Simulation summary

We ran r²SCAN on Nb2NiAl3 (P63/mmc) and found that its energy of formation is -0.58 eV per atom.

We ran rVV10 on a 2D sheet of WMoSSe3 (#11) (layer count 1) and found that its energy of formation is -0.54 eV per atom.

When Hf3Zr3B3N2 (#8) is calculated with AM05 (remark: doubtful: it includes the strain energy of another functional's geometry), the energy of formation is -0.99 eV per atom.

When Mg2Sc2Ir4B (I4/mmm) is calculated with PBEsol, the energy of formation is -0.64 eV per atom.